DFT results

HfZrO4 [Pc], N_O–N_O, polar orthorhombic phase, Hf and Zr in alternate (001) planes, charge +3, spin 1/2, on the O site with 2 Hf and 1 Zr at a mean 2.11 Å and the O site with 2 Hf and 2 Zr at a mean 2.19 Å, about C1 symmetry, nucleus: Zr with 5 O at 1.97 to 2.20 Å and 2 N at 2.26 to 2.42 Å, 2.42 Å from the atom with the most spin by DD-PBE0 on HSE06 geometries (remark: the isotropic part lacks core polarization) -> ⁹¹Zr dipolar hyperfine term T (A∥ = a_iso + 2T) -7.77 MHz
monoclinic ZrO2 [P21/c], Cl on O's site next to a vacancy of O, charge +2, spin 1/2, on the O site with 3 Zr at a mean 2.09 Å and the O site with 3 Zr at a mean 2.09 Å, about C1 symmetry, nucleus: Zr with 6 O at 2.03 to 2.29 Å and 1 Cl at 2.55 Å, 6.07 Å from the atom with the most spin by HSE (remark: hardly checked against measurements for such a metal; the orbital term is left out, and may be large; the isotropic part lacks core polarization) -> ⁹¹Zr dipolar hyperfine term T (A∥ = a_iso + 2T) -1.58 MHz
ZrSiO4 [I41/amd], La on Zr's site, charge 0, spin 1/2, about C1 symmetry, nucleus: Zr with 8 O at 2.05 to 2.31 Å, 2.11 Å from the atom with the most spin by PBEsol on HSE06 geometries (remark: the defect's images may have set the spin's place; the isotropic part lacks core polarization) -> ⁹¹Zr dipolar hyperfine term T (A∥ = a_iso + 2T) 0.33 MHz